DFT results

HfZrSbAs (P3̄m1), (112̄0) surface, film thickness 9.7 Å | PET-MAD-S 1.6 (machine-learned potential) | surface energy 1.49 J/m²
ZrInSb₂ (Amm2), (010) surface, film thickness 5.9 Å | DFT-PBEsol | surface energy 1.11 J/m²
BaRh₂GaAs (I4mm), (100) surface, film thickness 6.3 Å | DFT-r2SCAN | surface energy 1.18 J/m²
V₅Mo (C2/m), (010) surface, film thickness 8.5 Å | optB88-vdW (remark: doubtful: it includes the strain energy of another functional's geometry) | surface energy 2.61 J/m²
IrNi (R3̄m), (101̄0) surface, film thickness 4.6 Å | DFT-HSE06 (remark: doubtful: it includes the strain energy of another functional's geometry) | surface energy 2.80 J/m²
GeSiC (I4₁md), (110) surface, film thickness 14.2 Å | DFT-PBEsol | surface energy 1.29 J/m²
Ti₂MoAu (P4/mmm), (110) surface, film thickness 6.8 Å | r2SCAN+SOC | surface energy 2.08 J/m²
Co₃Ni (Pm3̄m), (111) surface, film thickness 4.0 Å | DFT-HSE06 (remark: doubtful: it includes the strain energy of another functional's geometry) | surface energy 1.75 J/m²
Ag2Zn3Ga2 (C2/m), (001) surface, 6.5 Å film | DFT-PBEsol | surface energy 0.75 J/m²
Ga₅N₂P₂Sb (R3m), (112̄0) surface, film thickness 7.3 Å | r2SCAN+SOC (remark: doubtful: it includes the strain energy of another functional's geometry) | surface energy 0.28 J/m²
Zr₆SiSb₂ (P6̄2m), (101̄0) surface, film thickness 6.5 Å | optPBE-vdW (remark: doubtful: it includes the strain energy of another functional's geometry) | surface energy 1.52 J/m²
Pb₃SnSSe₃ (Cm), (010) surface, film thickness 8.5 Å | HSE12+SOC (remark: doubtful: it includes the strain energy of another functional's geometry) | surface energy 0.15 J/m²